Calculations on C15 Laves phase V2Ta (biaxially strained by -1.6% in the (111) plane) with DFT (PBEsol) yield a theoretical bandgap energy of 0.00 eV. Experiment gives unstrained V2Ta (C-15, Fd-3m) a band gap of 0 eV (a metal, no gap).

With mBJ, we obtain for wurtzite CdSe (under biaxial strain of +1% in the (10-10) plane, other dimensions fixed) a theoretical bandgap energy of 1.90 eV. Experiment gives unstrained CdSe (hexagonal, P63mc) a band gap of 1.74 eV.

Calculations on TlCaO6Cl (space group P312, no. 149) with PBEsol+D3(BJ) yield a theoretical bandgap energy of 0.83 eV.

Calculations on ordered Ta0.5Nb0.5SiC2 (space group P3m1, no. 156) (biaxially strained by -3% in the (10-10) plane) with DFT-LDA yield a theoretical bandgap energy of 0.00 eV.

With DFT (PBEsol), we obtain for Sn4AsSbBr2 (space group P2/m, no. 10) a theoretical bandgap energy of 0.00 eV.

With HISS, we obtain for AlAg2 (space group C2/c, no. 15) a theoretical bandgap energy of 0.00 eV.

With HSE06 hybrid DFT, we obtain for CdB2O4 (space group Cccm, no. 66) (uniaxially strained by -0.8% along [100]) a theoretical bandgap energy of 4.90 eV.

Calculations on AlCo2La (space group R-3m, no. 166) with HSE06 hybrid DFT yield a theoretical bandgap energy of 0.00 eV.

With GW (G0W0 from PBE), we obtain for InAu2AsSe4 (space group P1) a theoretical bandgap energy of 1.07 eV.

With HSE06 hybrid DFT, we obtain for SnMnLi2Se4 (space group I-4, no. 82) (biaxially strained by +1.5% in the (001) plane) a theoretical bandgap energy of 2.57 eV. Experimentally, unstrained SnMnLi2Se4 (orthorhombic) has a band gap of 2.03 eV.

Calculations on Ru6TiP4 (space group P-6m2, no. 187) with HSE06 hybrid DFT yield a theoretical bandgap energy of 0.00 eV.

Calculations on In2PBi (space group R3m, no. 160) with HSE03 yield a theoretical bandgap energy of 0.00 eV.

With DFT-LDA, we obtain for PbBaS2 (space group Pm, no. 6) a theoretical bandgap energy of 1.24 eV.

With DD-RSH-CAM, we obtain for CdZn7S6Se2 (space group P3m1) a theoretical bandgap energy of 3.13 eV.

With DFT (PBEsol), we obtain for GaBP2 (space group P-4m2, no. 115) (biaxially strained by +1.2% in the (110) plane) (remark: doubtful: the gap is so narrow that the bands may be crossed or inverted) a theoretical bandgap energy of 0.11 eV.

Calculations on L21 AlFe2Ta with WC yield a theoretical bandgap energy of 0.26 eV.

Calculations on ordered RuGe0.2Si0.8 (space group P4/mmm, no. 123) with r²SCAN+rVV10+SOC yield a theoretical bandgap energy of 0.00 eV.

With DD-RSH-CAM+SOC, we obtain for ordered BaZr0.5Hf0.5O3 (space group Fm-3m, no. 225) a theoretical bandgap energy of 6.12 eV.

With HSE06 hybrid DFT, we obtain for CoNi3Nb2 (space group R-3m, no. 166) (at 10 GPa) a theoretical bandgap energy of 0.00 eV.

With optB88-vdW, we obtain for Hf2VSe4Te2 (space group P3m1) (on the lattice of Hf2SnSe4Te2) a theoretical bandgap energy of 0.00 eV.

With HSE06 hybrid DFT, we obtain for MoHf3C4 (space group Pmmm, no. 47) a theoretical bandgap energy of 0.00 eV.

With mBJ, we obtain for MgS (space group P42/mnm, no. 136) (biaxially strained by +2% in the (110) plane) a theoretical bandgap energy of 4.88 eV.

Calculations on SnPdCu2 (space group P4/mmm, no. 123) with mBEEF yield a theoretical bandgap energy of 0.00 eV.

Calculations on ordered CaIn1.5Ga0.5Te4 (space group Pm, no. 6) (under biaxial strain of +3.6% in the (010) plane, other dimensions fixed) with GW (G0W0 from r²SCAN) yield a theoretical bandgap energy of 1.81 eV.